Task: estimate the r²SCAN result for copper magnesium chromium selenide (CuMgCr4Se8) (space group F-43m, No. 216).
Answer: formation energy -0.9 eV per atom

Q: What does r²SCAN give for δ′-SrSiO3 (space group P2_1/c, No. 14) (calculated at 600 K)?
A: The frequency at which the normalised accumulated lattice thermal conductivity for 100 nm crystallites reaches 50% is 58 cm^-1 and the frequency at which the normalised accumulated lattice thermal conductivity for 100 nm crystallites reaches 90% is 280 cm^-1.